Calculated properties

[r²SCAN+SOC] tetragonal NiAl2 (I4/mmm), substitutional silicon on the aluminum site (10-fold site), site fraction 1/20: density of states within about 0.4 eV of the Fermi level = 0.361 states/eV per atom
[BEEF-vdW] Pd6NiCu (C2/m), neutral Pd vacancy (next to 3 Cu, 1 Ni and 8 Pd), 32-atom cell (remark: doubtful): net spin moment of the cell = 8.714 μB
[hybrid DFT (HSE06)] monoclinic V9Ir(010) slab (C2/m), 6.3 Å thick: density of states within about 0.2 eV of the Fermi level = 0.889 states/eV per atom
[WC] tetragonal BaCuBi(110) slab (I4_1md), 10.0 Å thick (remark: doubtful: it includes the strain energy of another functional's geometry): surface energy = 0.7 J/m2
[r²SCAN+SOC] cubic PdGeTe (P2_13), neutral tellurium on the germanium site, 24-site supercell: density of states within about 0.4 eV of the Fermi level = 0.320 states/eV per atom
[DFT-PBEsol] CrNi5 (P4/mmm): energy of formation = 0.0 eV/atom
[DFT-PBEsol] monoclinic Ge10SiC (Cm), neutral germanium self-interstitial, 36-site supercell, all Δμ = 0 relative to the elemental phases: defect formation energy = 0.6 eV
[DFT-PBEsol] Cu3V2O8 (P21/c), Ta substituting for V, 1 in 4 (remark: not the ground state): substitution energy = -0.8 eV
[DFT (r2SCAN)] MgInGaO4 (Imma), Ge substituting for In, 1 in 4: lattice constant a = 6.017 Å, lattice constant b = 6.123 Å, lattice constant c = 8.487 Å, mean distance from the doped site to its 6 nearest neighbours = 1.961 Å, change in volume per atom = -1.395 %
[HISS] orthorhombic Nb2Pd (Fmmm): density of states within about 0.4 eV of the Fermi level = 0.570 states/eV per atom
[EAM (force field)] rhombohedral CoCu2Al4 (R-3m) (remark: doubtful: it relaxed to a cell whose proportions differ from the given one's by over 8%): shear modulus (Hill average) = 35.61 GPa, Young's modulus (Hill average) = 95.12 GPa, elastic constant C11 = 151.7 GPa, elastic constant C12 = 71.68 GPa, elastic constant C13 = 63.92 GPa, elastic constant C33 = 164.8 GPa
[mBEEF] orthorhombic CdSnSCl2 (Cmcm), substitutional oxygen on the chlorine site, site fraction 1/12: net spin moment of the cell = 0.999 μB, largest spin moment on one atom = 0.354 μB